Calculated properties

GeBiSbTe4 (R3m) was studied in DFT (LDA), where its average electron effective mass equals 0.09 m_e.
Within DFT (LDA), a nanosheet of 2H-molybdenum ditelluride (1-layer) is found to have an average electron effective mass of 0.58 m_e.
Within r2SCAN+rVV10, a nanosheet of SiSSe (P3m1) (1-layer) is found to have an average electron effective mass of 0.25 m_e.
Within r2SCAN+D3(BJ), a nanosheet of InSbSeTe2 (R3m) (number of layers: 2) is found to have an average electron effective mass of 0.30 m_e.
Within LAK, La3YZr4O14 (R-3m) is found to have an average electron effective mass of 0.94 m_e.
Within DFT-PBEsol, Pb2Al3GaO8 (P1) (remark: doubtful) is found to have an average electron effective mass of 1.01 m_e.
Si6Sn3GeC2 (P3) was studied in DFT-PBEsol (remark: doubtful), where its average electron effective mass equals 0.35 m_e.
Within DFT-PBE, Rb2KAuO (P4/mmm) (remark: doubtful: the gap is so narrow that the bands may be inverted) is found to have an average electron effective mass of 0.32 m_e.
Ba2SnPbZr4O12 (Amm2) was studied in DFT-r2SCAN (remark: doubtful), where its average electron effective mass equals 1.11 m_e.
A nanosheet of Hf3SSe5 (R3) (number of layers: 2) was studied in rSCAN, where its average electron effective mass equals 0.39 m_e.
GeBi2Te4 (R-3m) was studied in DFT (LDA), where its average electron effective mass equals 0.11 m_e.
A nanosheet of Sb4Se3Te3 (Cm) (1-layer) was studied in PBE+D3(BJ), where its average electron effective mass equals 0.11 m_e.
Within DFT-PBE, YIn2N3 (Cmcm) is found to have an average electron effective mass of 0.22 m_e.
In4TeSeS2 (Pm) was studied in DFT (LDA) (remark: doubtful: the gap is so narrow that the bands may be inverted), where its average electron effective mass equals 0.09 m_e.
Within DFT-PBE, Y3BiO4S2 (Amm2) is found to have an average electron effective mass of 1.05 m_e.
BeAlGaO4 (P21/m) was studied in DFT-PBE, where its average electron effective mass equals 0.41 m_e.